Simulation summary

| Compound | Symmetry | Case | Functional | Remark | E_surf [J/m^2] |
|---|---|---|---|---|---|
| (100)-oriented ZrAgAl surface | Cmcm, #63 | 9.3 Å film | HSE06 | doubtful: it includes the strain energy of another functional's geometry | 1.61 |
| (001)-oriented LiUN₂ surface | I4₁/amd, #141 | 5.5 Å film | LDA | doubtful: it includes the strain energy of another functional's geometry | 0.97 |
| (110)-oriented Mn₂ZnGa surface | Fm3̄m, #225 | 8.3 Å film | PBEsol | doubtful: this method may have relaxed the cell to another structure than the given one | 1.68 |
| (110)-oriented MnRh₂Al surface | Fm3̄m, #225 | 8.4 Å film | r²SCAN | - | 2.15 |
| (100)-oriented VWMoGe₆ surface | Fmm2, #42 | 4.6 Å film | MS0 | doubtful: it includes the strain energy of another functional's geometry | 1.78 |
| (110)-oriented ScZrRuFe surface | F4̄3m, #216 | 11.1 Å film | PBEsol | - | 2.24 |
| Hf2ZrNi | P4/mmm | (110) surface, 11.2 Å film | WC | doubtful: it includes the strain energy of another functional's geometry | 1.94 |
| RhCo2Al3 | P4/mmm | (110) surface, 8.2 Å film | PBEsol | - | 2.29 |
| MgPtAgGa | F-43m | (110) surface, 8.9 Å film | HISS | doubtful: it includes the strain energy of another functional's geometry | 0.90 |
| (101̄0)-oriented CrIr₅ surface | P6̄2m, #189 | 8.1 Å film | PBEsol | - | 3.71 |
| (110)-oriented HfTiMoCo surface | F4̄3m, #216 | 8.8 Å film | HSEsol | doubtful: it includes the strain energy of another functional's geometry | 2.73 |
| (010)-oriented LaTl₅Te₄ surface | C2/m, #12 | 6.9 Å film | PBEsol | - | 0.34 |